rev-vdW-DF2 run on cubic SrF2 (Fm-3m), (111) surface, 6.8 Å film finished: electron affinity = 1.72 eV
PBEsol run on NbMo2 (Fmmm), (100) surface, 7.9 Å film finished: surface energy = 3.41 J/m²
PBE0 run on ordered In0.4Al0.6As (C2), neutral In_As (site 3 of 3), supercell of 40 atoms (remark: doubtful) finished: calculated widest gap near the Fermi level = 1.230 eV, net spin moment of the cell = 2 μB, largest spin moment on one atom = 0.305 μB
PBEsol run on C15 Zn2Hf, Zr_Hf, substitution level 1/8 finished: lattice constant a = 7.233 Å, mean distance from the doped site to its 16 nearest neighbours = 3.035 Å, change in volume per atom = 0.322 %
LDA run on TiNbPb2O6 (P4/mmm), vanadium substitutional on titanium, substitution level 1/4 finished: density of states within about 0.4 eV of the Fermi level = 0.236 states/eV per atom, spin polarisation near the Fermi level = 9.74 %, net spin moment of the cell = 1.713 μB, largest spin moment on one atom = 1.198 μB
PBEsol run on ZnNi3Fe2 (Pmmm), neutral Zn_Ni (next to 8 Fe and 4 Ni), 36 atoms per supercell, pure elements as reference finished: formation energy = 0.15 eV
PET-OMat-S+D3(BJ) (machine-learned potential) run on MoSSe (P-6m2), neutral V_Mo (next to 6 S), 24 atoms per supercell, pure elements as reference finished: formation energy = 6.50 eV
PBEsol run on ScGaO3 (R3c) finished: lattice constant a = 5.167 Å, lattice constant c = 13.73 Å
LDA run on Si3CGe2 (Imm2), with +1.6% equibiaxial strain parallel to (001) in the ordered crystal's frame finished: density of states within about 0.4 eV of the Fermi level = 0.092 states/eV per atom
PBE0@PBE run on ordered WS1.5Se0.5 (C2/m), free-standing 2D crystal, 1L finished: calculated band gap = 3.07 eV
LDA run on zircon-type VLaO4(110) surface, t_film = 10.5 Å finished: electron affinity = 4.57 eV
PBE run on Zr3HfLa4O14 (R-3m) finished: formation energy = -3.50 eV per atom
r2SCAN run on polar orthorhombic HfO2 (Pca21), Cu_Hf, substitution level 1/8 finished: net spin moment of the cell = 1 μB, largest spin moment on one atom = 0.392 μB
SCAN run on Ga3P2As(100) surface (I-4m2), t_film = 3.9 Å (remark: doubtful: it includes the strain energy of another functional's geometry) finished: surface energy = 0.66 J/m²
PBE run on Ga5InP5As (P3m1), neutral Ga_As, 48 atoms per supercell, pure elements as reference (remark: doubtful) finished: formation energy = 1.59 eV
HSE06@PBE run on Si(001) surface, H-terminated 21.7 Å slab finished: calculated smallest direct gap = 1.393 eV; vs experiment: bulk Si (Fd-3m): smallest direct gap = 3.38 eV (298 K, approximate, transition at zone centre, electromodulation reflectance)
vdW-DF-cx run on Zr2TiHfO8 (P-1) (remark: doubtful: it includes the strain energy of another functional's geometry) finished: energy of mixing from HfZrO4 and TiZrO4 in the P21/c structure = 8.034 meV/atom
PBEsol run on Ga2NAs(11-20) surface (P3m1), t_film = 7.1 Å finished: ionization energy = 4.98 eV
PBEsol run on pyrite-type SiP2(001) surface (Pa-3), t_film = 8.5 Å finished: work function = 4.98 eV
RPBE run on MoTiC(11-20) surface (P3m1), t_film = 7.5 Å (remark: doubtful: it includes the strain energy of another functional's geometry) finished: surface energy = 2.89 J/m²
r2SCAN run on PbCdSeTe (R3m), neutral Cd vacancy, 28-atom cell finished: mean outward shift of the defect site's first shell of neighbours = 0.126 Å, largest shift of a host atom = 0.226 Å
PW91 run on NbO2 (I41/a), (110) surface, 6.9 Å film (remark: doubtful: it includes the strain energy of another functional's geometry) finished: surface energy = 0.89 J/m²
MACE-MPA-0 (machine-learned potential) run on NiRuSi2(100) surface (P21), t_film = 4.6 Å finished: surface energy = 2.13 J/m²
SCAN run on Bi2Sb2S3Te3 (Cm) (remark: doubtful: it includes the strain energy of another functional's geometry) finished: formation energy = -0.16 eV per atom